Simulation summary

α-cristobalite SiO2(101) with 4.9 single silanols per nm², band of the symmetric C-H stretch of CH3 bonded to Si (2 modes per cell) at the reacting site after the step O-H* + SiMe3(NEt2) → O-SiMe2(NEt2)* + CH4, 1.6 nm² cell; r²SCAN+rVV10 (remark: such values missed their lab check in r2SCAN+rVV10; the product may have lower forms); harmonic wavenumber of the band's lowest mode 3015 cm-1; harmonic wavenumber of the band's highest mode 3020 cm-1